{"compound": "MgZrN2", "space_group": "R-3m", "method": "HSE", "calculated energy band gap [eV]": 2.04}
{"compound": "C12H12N2OS", "space_group": "P2_1", "method": "r2SCAN+rVV10", "calculated energy band gap [eV]": 3.30}
{"compound": "Ge3Cl5F", "space_group": "Cm", "method": "HSE", "calculated energy band gap [eV]": 3.84}
{"compound": "RbAgThS3", "space_group": "Cmcm", "method": "r2SCAN+rVV10", "calculated energy band gap [eV]": 2.84}
{"compound": "Cd4Al6MoO16", "space_group": "I-43m", "method": "GW (G₀W₀@r2SCAN)", "calculated energy band gap [eV]": 5.58}
{"compound": "La2ScMg5", "space_group": "I4/mmm", "method": "r²SCAN", "calculated energy band gap [eV]": 0.00}
{"compound": "BaGa2GeSe6 (BGGSe)", "space_group": "P1", "method": "HSE", "calculated energy band gap [eV]": 2.78, "measured": "BaGa2GeSe6 (trigonal, R3): band gap 2.22 eV"}
{"compound": "AgAu7Zn2", "space_group": "I4/mmm", "method": "r²SCAN", "calculated energy band gap [eV]": 0.00}
{"compound": "SrPd2In", "space_group": "Pmma", "method": "r²SCAN", "calculated energy band gap [eV]": 0.00}
{"compound": "SrLuCuSeS2", "space_group": "Cmcm", "method": "HSE", "calculated energy band gap [eV]": 2.13}
{"compound": "K3PtO2", "space_group": "Pnnm", "method": "HSE", "calculated energy band gap [eV]": 1.76}
{"compound": "SrCuTeF", "space_group": "P4/nmm", "method": "HSE", "calculated energy band gap [eV]": 2.54}
{"compound": "LiAg4F5", "space_group": "I4", "method": "HSE", "calculated energy band gap [eV]": 1.67}
{"compound": "Na3I2Cl", "space_group": "Immm", "method": "HSE", "calculated energy band gap [eV]": 4.63}
{"compound": "Ge2TeSe", "space_group": "R-3m", "method": "HSE", "calculated energy band gap [eV]": 0.53}
{"compound": "C16H12CdN6O4", "space_group": "C2/c", "method": "HSE", "calculated energy band gap [eV]": 3.14}
{"compound": "V3C2As", "space_group": "P6_3/mmc", "method": "r²SCAN", "calculated energy band gap [eV]": 0.00}
{"compound": "(NH4)2Nd2(CO3)(C2O4)3·2H2O", "space_group": "P-1", "method": "HSE", "remark": "4f levels left out", "calculated energy band gap [eV]": 5.07}
{"compound": "Tl2PbIn2Br6", "space_group": "C2/m", "method": "HSE", "calculated energy band gap [eV]": 2.49}
{"compound": "TlPb2LaBr8", "space_group": "P2/m", "method": "r2SCAN+rVV10", "calculated energy band gap [eV]": 3.00}
{"compound": "Mg4NiO5", "space_group": "C2/m", "method": "HSE", "calculated energy band gap [eV]": 5.26}
{"compound": "Ta4CrRu3", "space_group": "P4/mmm", "method": "r²SCAN", "calculated energy band gap [eV]": 0.00}
{"compound": "RbIn2NpI6", "space_group": "R3", "method": "HSE", "calculated energy band gap [eV]": 2.80}
{"compound": "α-PbF2", "space_group": "Pnma", "method": "HSE", "calculated energy band gap [eV]": 5.57, "measured": "PbF2 (cubic, Fm-3m): band gap 5.0 eV"}